When the reaction Mo(C6H6)2 → Mo(C6H6)* + C6H6 on Co native oxide surface model: wurtzite CoO(0001), 5.7 OH/nm², all bridging (supercell area of 1.40 nm²) is calculated with HSE06-D3(BJ)//r²SCAN+rVV10 (remark: not checked against measurements; a structure isn't fully relaxed), the ΔE_rxn (separated reactants → adsorbed products) is 0.24 eV and the ΔE_rxn (separated reactants → separated products) is 0.29 eV.
When the reaction O-H* + HfCp(OMe)3 → O-Hf(C5H5)(OMe)2* + MeOH (HfCp(OMe)3 = (cyclopentadienyl)trimethoxohafnium) at a full inhibitor layer of aniline (bound by aniline + OH* → C6H6N* + H2O; 4.2 per nm²), less one molecule per cell, on amorphous HfO2 surface with an OH density of 6.7 nm⁻² (supercell area of 1.19 nm²) is calculated with HSE06-D3(BJ)//r²SCAN+rVV10 (remark: not checked against measurements; one patch of a glass that a learned potential made), the ΔE_rxn (separated reactants → adsorbed products) is -1.41 eV and the ΔE_rxn (separated reactants → separated products) is -0.93 eV.